crystal & symmetry & case & functional & result \\
\hline
C3 V2 Zr2 & C2/m & compare: mixture & RPBE & bandgap computed using the RPBE functional 0.00 eV \\
Cs24 Ga1 O48 Pr8 Sb15 & P3m1 & - & DFT-r2SCAN & crystallographic density D$_x$ 5.17 g cm⁻³; energy relative to the most stable decomposition products 10 meV/atom \\
Au7 Pd1 & Fm-3m & - & r2SCAN+rVV10 & crystallographic density D$_x$ 18.27 g cm⁻³; energy relative to the most stable decomposition products 0 meV/atom; cohesive energy per atom 3.94 eV atom⁻¹; electronic density of states at the Fermi level N(E$_F$) 0.28 per eV per atom \\
Cu1 O1 Zr6 & P-1 & (010) face & r2SCAN+rVV10 & WF 3.44 eV \\
Cs1 Mn2 P2 & I4/mmm & - & DFT-r2SCAN & total magnetic moment per atom 0.00 Bohr magnetons per atom \\
Sb2 Ti1 & I4/mcm & - & DFT-r2SCAN & total magnetic moment per atom 0.00 Bohr magnetons per atom \\
Cl3 Gd2 N1 & P-1 & - & DFT-HSE06 & calculated min. direct gap 4.44 eV \\
Ti3Si & P42/n & (110) surface & DFT-r2SCAN & surface energy γ 1.95 J/m^2 \\